Calculated properties

TaNbPt<sub>2</sub>Pd<sub>8</sub> [C2/m] | r²SCAN+rVV10 | theoretical energy gap: 0.0 eV
Zr<sub>3</sub>GeO<sub>8</sub> [I-42m], -1% biaxial strain in the (110) plane | r²SCAN+D3(BJ)-ATM | theoretical energy gap: 4.5 eV
beta-Ga2Se3 [Cc], +1.5% biaxial strain in the (010) plane | HSE06 | theoretical energy gap: 2.0 eV [experimental value: unstrained Ga2Se3 (β, Cc): band gap = 2.04 eV (77 K, indirect, electroabsorption)]
Al2AsSb [P-4m2], -1.2% biaxial strain in the (001) plane | r²SCANh | theoretical energy gap: 1.5 eV
Au<sub>2</sub>SnSTe<sub>2</sub> [P3m1] | SG4 | theoretical energy gap: 0.0 eV
NbWMo2Si8 [P4/mmm] | LDA (VWN) | theoretical energy gap: 0.0 eV
InGa3PSb2As [Pmm2], -2% uniaxial strain along [001] | LDA | theoretical energy gap: 0.0 eV
Ti<sub>5</sub>Ru [Cmmm] | HISS | theoretical energy gap: 0.0 eV
NaRb2TlF6 [R-3], -2.25% biaxial strain in the (0001) plane | DD-r²SCANH | theoretical energy gap: 9.0 eV
Na<sub>2</sub>YBiTe<sub>4</sub> [P2/m] | r2SCAN | theoretical energy gap: 1.7 eV
Cs<sub>2</sub>ZnSnTe<sub>4</sub> [I-42m] | evGW0@PBEsol | theoretical energy gap: 2.1 eV
Hf<sub>2</sub>ZrSnSe<sub>8</sub> [P3m1], +1.2% shear strain between [11-20] and [0001] | rVV10 | theoretical energy gap: 0.3 eV
AgPt<sub>3</sub>Cu<sub>2</sub>Al<sub>2</sub> [Fmmm] | r²SCAN+SOC | theoretical energy gap: 0.0 eV
BaCo<sub>2</sub>F<sub>6</sub> [P-31m] | HSE06 | theoretical energy gap: 5.1 eV
MgZnSSe [P-4m2] | r2SCAN | theoretical energy gap: 2.7 eV
Cs<sub>2</sub>AgCl [P4/mmm] | GW (G₀W₀@r²SCAN) | theoretical energy gap: 2.0 eV
MgCuVO<sub>4</sub> [Cmcm] | DD-r²SCANH | theoretical energy gap: 2.9 eV
TaPd<sub>2</sub> [Immm], -0.75% biaxial strain in the (100) plane | r2SCAN | theoretical energy gap: 0.0 eV
BaSr<sub>2</sub>H<sub>3</sub>O<sub>3</sub>Br<sub>3</sub> [R3] | r2SCAN | theoretical energy gap: 5.0 eV
BaCaCu [I4mm] | HSE06 | theoretical energy gap: 0.0 eV
La<sub>4</sub>Al<sub>4</sub>SeS [C2/m] | SG4 | theoretical energy gap: 0.0 eV
MgCdSn<sub>2</sub>O<sub>6</sub> [Pm] | HSE06 | theoretical energy gap: 3.0 eV
CdAl<sub>4</sub>As<sub>4</sub>S [R3m], +1% biaxial strain in the (10-10) plane, other dimensions held | r2SCAN | theoretical energy gap: 1.9 eV
Pt<sub>3</sub>Au<sub>2</sub> [P-3m1], +1% biaxial strain in the (11-20) plane | PBEsol | theoretical energy gap: 0.0 eV